Task: estimate the r2SCAN+rVV10 result for Sc10Sb3Te3 [P21/m].
Answer: mass density 5.42 g/cm^3, decomposition energy (negative if stable) 28 meV atom⁻¹, cohesive energy of the solid 4.61 eV atom⁻¹ and DOS(E_F) 0.69 per eV per atom

Task: estimate the r2SCAN result for Ra₇CaMn₄Fe₄O₂₄ [R3m, rhombohedral].
Answer: mass density 7.77 g/cm^3, decomposition energy (negative if stable) 176 meV atom⁻¹, cohesive energy of the solid 5.01 eV atom⁻¹ and DOS(E_F) 0.21 per eV per atom

Q: What does r2SCAN give for Ag₃Au₄ [Immm, orthorhombic]?
A: The mass density is 15.13 g/cm^3, the decomposition energy (negative if stable) is 4 meV atom⁻¹, the cohesive energy of the solid is 3.23 eV atom⁻¹ and the DOS(E_F) is 0.26 per eV per atom.

Task: estimate the r2SCAN result for TmAgS₂ [I4₁md, tetragonal].
Answer: mass density 6.66 g/cm^3 and decomposition energy (negative if stable) 18 meV atom⁻¹

Task: estimate the r2SCAN result for Ba3Hf2O7 [I4/mmm].
Answer: mass density 7.70 g/cm^3, decomposition energy (negative if stable) -1 meV atom⁻¹ and cohesive energy of the solid 6.75 eV atom⁻¹

Q: What does r2SCAN+rVV10 give for HgCd₂SeS₂ [Cmc2₁, orthorhombic]?
A: The mass density is 5.98 g/cm^3, the decomposition energy (negative if stable) is 29 meV atom⁻¹ and the cohesive energy of the solid is 2.62 eV atom⁻¹.

Q: What does r2SCAN give for CuInSe2 [P-4m2]?
A: The mass density is 5.69 g/cm^3, the decomposition energy (negative if stable) is -34 meV atom⁻¹ and the cohesive energy of the solid is 3.40 eV atom⁻¹.
When CuInSe2 (I-42d) is measured, the cohesive energy is 3.239 eV per atom (mass spectrometry). When CuInSe2 (chalcopyrite, I-42d) is measured, the density is 5.77 g/cm³.

Q: What does r2SCAN give for CaZrV₂O₈ [I4̄m2, tetragonal]?
A: The mass density is 3.97 g/cm^3, the decomposition energy (negative if stable) is -11 meV atom⁻¹ and the cohesive energy of the solid is 6.37 eV atom⁻¹.